{"compound": "HfNiSn half-Heusler", "system": "(331) surface, ISPIN = 1", "method": "r²SCAN", "remark": "may be polar", "surface energy [J/m2]": 2.17}
{"compound": "LiBaGaP2", "space_group": "I-4m2, tetragonal", "system": "(103) surface", "method": "r²SCAN", "remark": "may be polar", "surface energy [J/m2]": 0.60}
{"compound": "Fe5Co3", "space_group": "Im-3m", "system": "(100) surface", "method": "r²SCAN", "surface energy [J/m2]": 2.92}
{"compound": "CsGeTe2", "space_group": "P2_1/c, monoclinic", "system": "(10-2) surface", "method": "r2SCAN+rVV10", "surface energy [J/m2]": 0.25}
{"compound": "Zr9S2", "space_group": "P2_1/c, monoclinic", "system": "(001) surface", "method": "r²SCAN", "surface energy [J/m2]": 1.43}
{"compound": "Sr6Mg23Cd", "space_group": "Fm-3m, cubic", "system": "(100) surface, alternate slab termination", "method": "r²SCAN", "surface energy [J/m2]": 0.72}
{"compound": "NF3", "space_group": "P-1, triclinic", "system": "(101) surface", "method": "r2SCAN+rVV10", "surface energy [J/m2]": 0.09}
{"compound": "LuCu2Zn2P3", "space_group": "R-3m", "system": "(10-17) surface", "method": "r²SCAN", "surface energy [J/m2]": 0.75}